Simulation summary

According to DFT-LDA, trigonal VSn₃Se₈ (P-3m1, #164) ((0001) in-plane biaxial strain of -1.5%) has a net magnetic moment μ of 0.1 μB/atom.

At the DFT (PBEsol) level, Ni5Si (C2/m) shows a net magnetic moment μ of 0.0 μB/atom.

According to DFT (PBEsol), monoclinic Na₂PdNiO₄ (P2/m, #10) (magnetic ordering: UUD) has a net magnetic moment μ of 0.1 μB/atom.

At the DFT-LDA level, cubic ZnCoAl₄O₈ (F-43m, #216) shows a net magnetic moment μ of 0.2 μB/atom.

According to PBEsol+SOC, tetragonal UNiP₂ (P4/nmm, #129) has a net magnetic moment μ of 0.2 μB/atom.

At the DFT-LDA level, tetragonal Fe₂CrCSn (P4/mmm, #123) shows a net magnetic moment μ of 0.8 μB/atom.

At the HSE06 hybrid DFT level, hexagonal MnB₂ (P6/mmm, #191) (uniaxial strain ε = +1.2% along [0001]) shows a net magnetic moment μ of 0.0 μB/atom. Experiment gives unstrained MnB2 (AlB2 type, P6/mmm) a saturation moment per atom of 0.0833 μB (bulk magnetic measurements).

At the DFT (PBEsol) level, tetragonal Ni₆RhCo (P4/mmm, #123) shows a net magnetic moment μ of 0.8 μB/atom.

According to DFT-LDA, tetragonal RuCo₄Ga₃ (P4/mmm, #123) (remark: doubtful) has a net magnetic moment μ of 0.1 μB/atom.

At the mBEEF level, trigonal Sc₂MnCo₃ (P-3m1, #164) (lattice fixed to that of Sc₂MnRh₃) shows a net magnetic moment μ of 1.0 μB/atom.

At the r2SCAN meta-GGA level, Fe2IrRh3Pt3 (Cm) (+1.5% biaxial strain in the (010) plane, other dimensions held) (remark: not the ground state) shows a net magnetic moment μ of 1.0 μB/atom.

According to LDA+U, monoclinic Mn₃FeGe₂F₁₂ (C2, #5) has a net magnetic moment μ of 1.1 μB/atom.

At the DFT-LDA level, tetragonal VMn₂Ge (P4/mmm, #123) ((100) in-plane biaxial strain of +2.4%) shows a net magnetic moment μ of 0.2 μB/atom.

According to HSE06 hybrid DFT, hexagonal NpCl₃ (P6₃/m, #176) (uniaxial strain ε = +1.5% along [0001]) has a net magnetic moment μ of 1.0 μB/atom.

At the r2SCAN meta-GGA level, L10-ordered FeAu shows a net magnetic moment μ of 1.5 μB/atom.

At the HSE06 hybrid DFT level, monoclinic IrCo₂PdGa₄ (C2/m, #12) (ordered variant in C2/m) shows a net magnetic moment μ of 0.4 μB/atom.

At the DFT (PBEsol) level, UFe2Si2 (I4/mmm) (+0.75% biaxial strain in the (001) plane) shows a net magnetic moment μ of 0.1 μB/atom.

At the DFT (PBEsol) level, cubic FeNi₃S₄ (P-43m, #215) shows a net magnetic moment μ of 0.1 μB/atom.

At the DFT (PBEsol) level, Fe4Pt3 (I4/mmm) shows a net magnetic moment μ of 1.8 μB/atom.

At the DFT (PBEsol) level, tetragonal V₄FeSe₄ (I4/m, #87) shows a net magnetic moment μ of 0.2 μB/atom.

According to DFT-LDA, monoclinic SrCr₂O₅ (P2₁/m, #11) (lattice fixed to that of SrV₂O₅) has a net magnetic moment μ of 0.1 μB/atom.

According to HISS, hexagonal Nb₂CrFe₃ (P6₃/mmc, #194) (uniaxial strain ε = +2.4% along [0001]) has a net magnetic moment μ of 1.2 μB/atom.

At the HSE06 hybrid DFT level, L10 NiPt (P4/mmm) (+4.5% shear strain between [001] and [100]) (remark: doubtful: the cells may be in different spin or electronic states, so their differences needn't come from the stated change) shows a net magnetic moment μ of 0.8 μB/atom. In the lab, unstrained NiPt (disordered, Fm-3m) shows a saturation moment per atom of 0.25 μB (disordered, vibrating sample magnetometer).

According to r2SCAN meta-GGA, tetragonal SrCuMnGe₂ (I-4m2, #119) (uniaxial strain ε = +1% along [001]) has a net magnetic moment μ of 0.8 μB/atom.